Calculated properties

Al–O bond cleavage in the aluminum silicate cluster model Al(OH)2(H2O)–OSi(OH)3 by aqueous H2O2 with the reagent's O–O bond left intact, 3 further explicit waters, etchant at 1 mol/L, a path on which the metal first binds the new group by ωB97M-V/SMD//B3LYP-D4 (remark: this method missed its lab check; includes the metal's uptake of water; the metal may hold too few waters; forms with a further bridge, which can be much lower, were left out) -> electronic energy of the reactant complex relative to the separated reactants -80.2 kJ/mol, electronic energy of the first transition state relative to the separated reactants (Al-O forms) -64.0 kJ/mol, electronic energy of the first intermediate relative to the separated reactants (with the bond whole and a new group other than water on the metal) -76.4 kJ/mol, electronic energy of the second transition state relative to the separated reactants (H transfer) -38.2 kJ/mol, electronic energy of the second intermediate relative to the separated reactants (with the bond whole and a new group other than water on the metal) -73.4 kJ/mol, electronic energy of the third transition state relative to the separated reactants (H transfer) -32.0 kJ/mol